Simulation summary

PET-OMat-S (machine-learned potential) predicts that a neutral vacant vanadium site in VNi₂Al intermetallic [P4/mmm] (relative to the pure elements, supercell of 32 atoms) has an E_f of 2.37 eV.
r2SCAN gives the (010) face of RuRh₂Pt₆ intermetallic [C2/m] (3.9-Å-thick slab) a vacuum work function of 5.64 eV.
r2SCAN gives the 2H-aluminum phosphide(11-20) surface (7.7-Å-thick slab) a surface energy of 0.94 J/m².
PBEsol predicts that a two-dimensional structure of ScOBr (scandium oxybromide) has an electron affinity (EA) of 3.99 eV.
MACE-MPA-0 (machine-learned potential) predicts that Pd substituting for Li in LiBa2AgP2 [P-6m2] (1 in 4) has a ΔE_sub of 0.22 eV.
PET-OMat-S (machine-learned potential) predicts that the (100) surface of TlSe-type InGaTe2 [I4/mcm] (16.5 Å film) has a surface energy of 0.11 J/m².
LDA predicts that Nb6WIr [Amm2] has an electronic density of states near the Fermi level (within about 0.4 eV) of 0.711 states/eV per atom.
r²SCAN+SOC predicts that the (100) face of Y₂Pd₂Al intermetallic [P4/mbm] (11.1-Å-thick slab) (remark: doubtful: it includes the strain energy of another functional's geometry) has a surface energy of 1.44 J/m².
rMS-RPBEl gives a neutral copper interstitial in Ba₈RhAu₂Cu intermetallic [P2/m] (24 atoms per supercell) an electronic density of states near the Fermi level (within about 0.4 eV) of 0.747 states/eV per atom.
PBEsol predicts that the (100) face of cesium copper manganese chloride (Cs₂CuMnCl₆) [I4/mmm] (7.2-Å-thick slab) has an electron affinity (EA) of 4.92 eV.
SCAN gives tellurium on the selenium site in NiSeO₄ (nickel selenate) [Cmcm] (1 of 6 replaced) a net magnetic moment of the simulation cell (spin only) of 12 μ_B and a largest atomic spin magnetic moment of 1.708 μ_B.
HSE06+D3(BJ) predicts that neutral zirconium on the tellurium site (site 4 of 7) in ordered Hf₀.₂₅Zr₀.₇₅S₀.₂₅Te₁.₇₅ [P3m1] (48 atoms per supercell) has an electronic density of states near the Fermi level (within about 0.4 eV) of 0.272 states/eV per atom.
WC gives indium on the magnesium site in Mg₃Pd₂AuGa₃ intermetallic [P-62m] (1 of 9 replaced) (remark: doubtful: it includes the strain energy of another functional's geometry) a ΔE_sub of 0.50 eV.
r2SCAN gives V₃IrRh intermetallic [Cmmm] an electronic density of states near the Fermi level (within about 0.4 eV) of 0.970 states/eV per atom and an excess enthalpy over a mechanical mixture of I4/mmm V₃Rh₂ and I4/mmm V₃Ir₂ of -5.925 meV atom⁻¹.
r2SCAN predicts that the (110) surface of Ru2CoCuAl2 [P4/mmm] (8.2 Å film) (remark: doubtful: it includes the strain energy of another functional's geometry) has a surface energy of 2.21 J/m².
PBEsol predicts that a neutral vacant phosphorus site in KNa₂PO₃S [Cm] (relative to the pure elements, supercell of 32 atoms) (remark: doubtful: two programs disagree under PBEsol) has an E_f of 6.16 eV.